Simulation summary

Calculations on ScTaN₂O in Pmc2₁ with r2SCAN meta-GGA yield an electron effective mass of 0.75 m_e.
Calculations on ordered Mg₀.₂₅Zn₀.₇₅Se in P3m1 with GLLB-SC yield an electron effective mass of 0.14 m_e.
Calculations on Ba₂YAuO₆ in Fm3̄m with GGA-PBEsol (remark: doubtful) yield an electron effective mass of 0.48 m_e.
With HSE06 hybrid DFT, we obtain for Mg3BeN2O in P4/mmm an electron effective mass of 0.28 m_e.
Calculations on Hf₂TiGeC₄ in P3m1 with r2SCAN meta-GGA yield an electron effective mass of 0.53 m_e.
Calculations on CsNaPtH₂ in R3m with GGA-PBEsol yield an electron effective mass of 0.68 m_e.
With HSE06+D3(BJ), we obtain for AlPSeS₂ in C2/m an electron effective mass of 0.36 m_e.
With r2SCAN+rVV10, we obtain for CsHSe in I4mm an electron effective mass of 0.41 m_e.
With r2SCAN+D3(BJ)-ATM, we obtain for LiTaSe₃ in R3c an electron effective mass of 0.42 m_e.
With GGA-PBEsol, we obtain for AgZnVSO3 in P1 an electron effective mass of 1.54 m_e.
With mTASK, we obtain for ordered Cs₀.₄Li₀.₆H in C2/m an electron effective mass of 0.97 m_e.
Calculations on Lu2BiSbO6 in R3 with rVV10 yield an electron effective mass of 0.80 m_e.
Calculations on ordered AlP₀.₄Sb₀.₄As₀.₂ in P1 with rMGGAC (remark: doubtful) yield an electron effective mass of 0.34 m_e.
Calculations on MgCdHgZnTe4 in Pm with HSE12 yield an electron effective mass of 0.12 m_e.
Calculations on ordered Na₀.₇₅Li₁.₂₅Te in P4̄3m with r2SCAN meta-GGA yield an electron effective mass of 0.40 m_e.
Calculations on Cu₂CdSiSe₂Te₂ in C2 with PBEsol+D3 yield an electron effective mass of 0.06 m_e.
Calculations on SiGeSe4O12 in P-1 with r2SCAN meta-GGA (remark: doubtful) yield an electron effective mass of 1.41 m_e.
With r2SCAN meta-GGA, we obtain for ordered Ga₀.₅Al₀.₅Sb in Pmm2 (remark: doubtful) an electron effective mass of 0.15 m_e.
Calculations on Rb₂Mg₂AsBi in P4mm with r2SCAN meta-GGA yield an electron effective mass of 0.13 m_e.
Calculations on BeCd₂ZnS₄ in R3m with GGA-PBEsol yield an electron effective mass of 0.18 m_e.
Calculations on CsMgSb in P4/nmm with LDA (VWN) yield an electron effective mass of 0.29 m_e.
With r2SCAN meta-GGA, we obtain for YCuOS in R3̄m an electron effective mass of 0.98 m_e.
Calculations on In4GaN5 in Immm with r2SCAN+D3(BJ)-ATM yield an electron effective mass of 0.10 m_e.
Calculations on KAgZn₃S₄ in Cm with r2SCAN+rVV10 yield an electron effective mass of 0.24 m_e.
With GGA-PBEsol, we obtain for CaAg₂GeS₄ in I222 (remark: doubtful: the gap is so narrow that the bands may be inverted) an electron effective mass of 0.24 m_e.
With r2SCAN meta-GGA, we obtain for CuSiAsS in R3m an electron effective mass of 0.25 m_e.
Calculations on CdHgZn₅Te₇ in R3m with HSE06 hybrid DFT yield an electron effective mass of 0.10 m_e.
Calculations on Ag6AsPS8 in Pm with r2SCAN meta-GGA yield an electron effective mass of 0.24 m_e.
With HSE06 hybrid DFT, we obtain for Hg₂C₂P₃N in P2₁ an electron effective mass of 0.45 m_e.
Calculations on GaAl4Sb5 in R3m with r2SCAN meta-GGA yield an electron effective mass of 0.10 m_e.
With mBEEF, we obtain for ordered BaTe₀.₅SeS₀.₅ in P1 (remark: doubtful: the gap is so narrow that the bands may be inverted) an electron effective mass of 0.03 m_e.
Calculations on Sn₃Ge₃Se₂Te₄ in Cm with rVV10 (remark: doubtful: the cell's symmetry or starting geometry may have kept it from a lower structure) yield an electron effective mass of 0.19 m_e.